| Formula | Space group | Case | Method | Remark | Result |
|---|---|---|---|---|---|
| PbHfO$_3$ | R$\bar{3}$ | (11$\bar{2}$0) face, 5.6 Å film | rev-vdW-DF2 | - | conduction band minimum below the vacuum level 2.68 eV |
| Au$_2$CuSn$_4$ | C2/m | (110) face, 7.7 Å film | hybrid DFT (HSE06) | - | theoretical electronic band gap 0.00 eV |
| rock-salt InAs | - | molybdenum replacing indium (MoIn), 1 in 16 | TM | doubtful | density of states N(E) averaged over approximately E$_F$ ± 0.4 eV 0.454 states/eV per atom |
| Cd2HgZn2Se5 | R3m | (11-20) surface, 6.3 Å film | HISS | - | VBM depth below vacuum 6.42 eV |